1. Al7BN8 [Cm, No. 8], Pt dopant on an Al site, an ordered alloy, on the 4b site with 4 N neighbours at a mean 1.90 Å: DD-RSH-CAM ZPL position for hole capture by a center of charge -1 3.09 eV, Franck–Condon relaxation energy on hole trapping by the -1 charge state 1.14 eV, ⟨ħω⟩ (h⁺ capture, initial q = -1) 51 meV, lower bound to the Huang-Rhys S factor for hole capture at a centre in charge state -1 22.2, ΔEb (classical, nonradiative hole capture, q = -1) 0.84 eV, peak emission energy Eem for hole capture at charge -1 (if radiative) 1.95 eV
2. rutile SnO2 [P42/mnm, No. 136], S–vacancy pair moving on the O sublattice, path: the lowest for long-range travel along one line, charge +2: HSE06 (remark: not checked against measurements) migration energy ΔEm 2.31 eV
3. TiSi [Pnma, No. 62], Ru dopant on a Si site: r2SCAN Ru Bader charge -1.68 e, Ru magnetic moment 0 Bohr magnetons, Ω_rel 5.3 Å3, shortest Ru-Si interatomic distance 2.43 angstrom, shortest Ru-Ti interatomic distance 2.49 angstrom
4. MgAl2O4 [Fd-3m, No. 227], spinel structure, in shear on (111) along [-1-12], other stresses relaxed: r2SCAN ΔV/V0 at shear strain γ = 21% 0.4 %
5. Ca on Ga's site with added H near the interface of Si3N4 on the polar faces of GaN, 3.0 Å into the GaN from interface 1, the Ga face, (0001), of GaN against Si3N4: HISS (remark: one site in one model; its depth differs with its charge; not checked against measurements) ΔE(passivation) with H2 molecules as the source or sink of atoms, for εF at midgap in GaN (negative values exothermic) -1.51 eV
6. NiSi [Pnma, No. 62], C at an interstitial site, under 1 bar each of CH4 and H2, if no compound forms: RPBE on rescaled r²SCAN geometries (remark: not checked against measurements) base-10 logarithm of the solid solubility of carbon at 100 °C in atoms per matrix atom -49.6, base-10 logarithm of the solid solubility of carbon at 400 °C in atoms per matrix atom -25.2, base-10 logarithm of the solid solubility of carbon at 800 °C in atoms per matrix atom -13.6
7. amorphous multicomponent oxide with In, Ga and Zn cations in a mole ratio of 10:1:1, H atom (neighbours Ga at 1.68 Å (which has 3 O), In at 1.93 Å (4 O); nearest O at 2.54 and 2.72 Å) at an O vacancy holding two H (charge +2; as one H on metal and a hydroxyl; the missing O was bonded to 2 In and 1 Ga; nearest metals Ga at 1.8 Å, In at 2.0 Å, In at 2.3 Å, In at 3.2 Å and In at 3.5 Å): HSE06 on r²SCAN geometries (remark: such values missed their lab check, which had only other elements; a learned potential made the glass) ²H C_Q 0.077 MHz, electric field gradient asymmetry parameter 0.24
8. amorphous Ga-Zn oxide (Ga:Zn = 1:5), Ga atom (bonded to 4 O; 3.84 Å from the defect) at interstitial H (charge -1; as a hydroxyl; nearest metals Ga at 2.4 Å, Zn at 2.4 Å, Zn at 2.8 Å, Zn at 3.0 Å and Zn at 3.1 Å): r2SCAN (remark: such values missed their lab check; a learned potential made the glass; metals trap two of the electrons, and in HSE06 such forms are almost never as stable as charge +1; includes a lasting rearrangement of the glass) C_Q(⁷¹Ga) 20.5 MHz, electric field gradient asymmetry parameter 0.67
9. H-covered Ge(110) with one adatom bound to each topmost Ge, etch step (*Ge)(*GeH)Ge(OH)2 + H2O(g) → (*GeH)Ge(OH)3 + *GeH (H2O breaking the Ge-Ge back bond; once the site has reacted with 1 H2O), 1.36 nm² cell: HSE06-D3(BJ)//r²SCAN+rVV10 with a ωB97M-V cluster correction (remark: r2SCAN+rVV10 missed its lab check on barriers) intrinsic activation barrier (referenced to the adsorbed reactants) 1.25 eV, transition-state energy relative to the separated reactants 0.81 eV, activation energy of the reverse reaction 1.26 eV
10. a-In-Ga-O (cation ratio In:Ga = 2:1), O atom (bonded to 3 In; 3.66 Å from the defect) at interstitial H (charge +1; as a hydroxyl; nearest metals In at 2.6 Å, In at 2.8 Å, In at 2.8 Å, Ga at 3.3 Å and In at 3.6 Å): LAK on r²SCAN geometries (remark: such values missed their lab check; a learned potential made the glass; the sign means little, as η is near 1) NQCC C_Q for ¹⁷O 2.94 MHz
11. Pca2_1 Hf0.5Zr0.5O2 (011) slab in vacuum (8 cation layers), polar axis c, Hf and Zr in alternate planes, with 3 × (O added as a peroxide) on each face per 37 Å² cell: PBEsol on r²SCAN+rVV10 geometries (remark: not checked against measurements) E_rel of the parent crystal (reference: bulk monoclinic P21/c) 55.2 meV per cation, vacuum-level shift on going from the negatively to the positively polarised face -1.06 eV
12. gaseous CoCp(NCMe), name: (acetonitrile)(cyclopentadienyl)cobalt: ωB97M-V//ωB97X-D3(BJ) (remark: not checked against measurements; a ground state's spin is unsure; spin-contaminated) vertical electron affinity (VEA) 0.11 eV
13. bare Co(0001) slab, surface Co atom (bonded to 9 Co, and to C and O of the adsorbate; 0.1 Å above the adsorbate-free surface's top heavy atom) beside the adsorbed product of the step OMe* → H2C=O* + H* (earlier: OMe is adsorbed alone), coverage 1.19 per nm²: r²SCAN ΔSCF on r²SCAN+rVV10 geometries (remark: its calibration, in a metal, may not carry over; the product may have lower forms; about the mean of a spin-split line) Co 2p3/2 binding energy (referenced to the Fermi level, calibrated to one measured line) 778.42 eV
14. CoSi2 [Fm-3m, No. 225], solute Ga atoms, rich limits set by the pure elements or spontaneous vacancies, ignoring other compounds: RPBE on r²SCAN geometries (remark: the same calculation in r2SCAN missed its lab check; this route is in doubt) equilibrium activation energy Q for diffusion via Si vacancies in the Co-rich limit, measured from its lowest-energy site 2.78 eV, activation energy for Si-vacancy-mediated diffusion at equilibrium under Si-rich conditions, referenced to the most stable site 3.40 eV
15. α-quartz SiO2, Li at an interstitial site neighboring an Al dopant on a Si site, charge +1, spin 1/2, about C1 symmetry, nucleus: O with 2 Si at 1.60 to 1.64 Å, 2.52 Å from the atom with the most spin: HSE06 (remark: HSE06, which gave the structure, may spread the hole too far) p-orbital spin population in the atom's PAW sphere 0.083 electrons
16. hydroxylated monoclinic HfO2(-111), with 2.3 terminal OH and 2.3 bridging OH per nm², C atom (bonded to 2 H, N and C) of intact adsorbed HNEtMe, coverage 0.76 per nm²: HSE06 ΔSCF on r²SCAN+rVV10 geometries (remark: its lab check passed, but had no case like this) BE(C 1s) relative to E_vac of the surface prior to adsorption (single-line experimental calibration) 290.93 eV
17. fluorinated MgO(111) (13.1 bridging F nm⁻²) with 1.1 HF nm⁻² adsorbed, removal of one surface atom as MgF2(g), 0.92 nm² cell: HSE06//r²SCAN+rVV10 (remark: not checked against measurements; an upper bound) lowest-energy removal cost among the sites examined, any ligands taken off the surface 5.01 eV
18. near-interface V_O at Si(001)/SiO2, interface model 3, 5.7 Å into the amorphous SiO2 from interface 1, total charge 0, reaction: Si-Si + NH3 → Si-NH2 + H-Si: r²SCAN+rVV10 (remark: one path at one site in one model; an end point may not be fully relaxed; may include a change elsewhere in the stack; more than one step, with one saddle converged; not checked against measurements) apparent reaction barrier measured from the isolated neutral site and gaseous NH3 0.51 eV
19. InGaZnO4 (amorphous, quench rate = 3 K/ps), O atom (bonded to 2 In and 1 Zn; to 3 In and 1 Zn without the defect; 3.69 Å from the defect) at an O vacancy holding one H (charge -1; as H on metal; the missing O was bonded to 2 In and 2 Zn; nearest metals In at 1.7 Å, Zn at 1.9 Å, In at 2.1 Å, Zn at 2.4 Å and Ga at 3.4 Å): r2SCAN (remark: not checked against measurements; a learned potential made the glass; it may ionize in a larger cell; metals trap two of the electrons, and in HSE06 such forms are almost never as stable as charge +1; without the cell's charged background, about 0.2 eV higher per unit of positive charge; with the core hole its sign may differ) O 1s binding energy shift in the initial-state approximation, relative to the O mean in the pristine film -1.00 eV, initial-state O 1s core-level binding energy shift relative to the same atom in the defect-free structure -0.39 eV
20. m-ZrO2, Li dopant on a Zr site, charge -2, spin 1/2, about C1 symmetry: DD-PBE0 on HSE06 geometries (remark: this charge is never the stable one) total net spin on lithium atoms 0.00 electrons, total net spin on oxygen atoms 1.03 electrons, total net spin on zirconium atoms -0.03 electrons
21. alpha-Ga2O3 [R-3c, No. 167], Ir dopant on a Ga site, in the growth that favours it most, with chemical potentials relative to the elements of 0 eV for Ir and -3.04 eV for Ga: r²SCAN with HSE06 band edges (remark: not checked against measurements) formation energy at the VBM for charge state +3 -4.15 eV, formation energy at the VBM for charge state +2 -3.09 eV, formation energy at the VBM for charge state +1 -1.47 eV, formation energy at the VBM for charge state 0 1.06 eV, formation energy (EF = Eg/2) 0.85 eV
22. gas-phase adduct of MoI4 with H2O preceding oxidative addition to form MoH(OH)I4, triplet: PW6B95-D3(BJ)//ωB97X-D3(BJ) (remark: not checked against measurements) ΔH(298 K) relative to separated reactants -43.9 kJ/mol
23. Ir(CH2CHCH2)(CO)3* → Ir(CH2CHCH)(CO)3* + H* on Ir(111) precovered with 5.6 CO/nm², 1.61 nm² cell: harmonic transition-state theory on optB88-vdW//rev-vdW-DF2 (remark: the same calculation in rev-vdW-DF2 missed its lab check on clean surfaces' barriers; a bond is so stretched that an adsorbate may be little more than its pieces; a ligand is bound by another atom than usual; an adsorbed state may be short-lived; the barrier may be far too high, as the path may not begin at the reactant's lowest pose; may be too fast, as any rise to the separated fragments isn't counted) log10(k1/s⁻¹), forward step, T = 200 °C 3.7, log10(k1/s⁻¹), forward step, T = 300 °C 5.3, log10(k1/s⁻¹), forward step, T = 400 °C 6.4
24. amorphous In-Ga-Zn oxide (In:Ga:Zn = 3:1:2), O atom (bonded to 3 In and 1 Zn; 3.17 Å from the defect) at an O vacancy with one H 4.4 Å away (charge -1; as H on metal; the missing O was bonded to 3 In; the metals nearest to the vacant site are In at 1.5 Å, In at 2.2 Å, Ga at 2.5 Å, In at 2.7 Å and In at 3.5 Å): LAK on r²SCAN geometries (remark: such values missed their lab check; a learned potential made the glass; it may ionize in a larger cell; metals trap two of the electrons, and in HSE06 such forms are almost never as stable as charge +1; includes a lasting rearrangement of the glass) NQCC C_Q for ¹⁷O -1.66 MHz